1. K2RhF6, (10-10)-oriented film, film thickness ~10 Å: r2SCAN meta-GGA CBM depth below vacuum 5.3 eV
2. ordered Hf0.6Zr0.4N (R-3m, #166), neutral V_N (site 1 of 3), 30 atoms per supercell: r2SCAN meta-GGA mean radial displacement of the defect's first coordination shell (positive outward) 0.041 Å, maximum atomic displacement in the host lattice 0.051 Å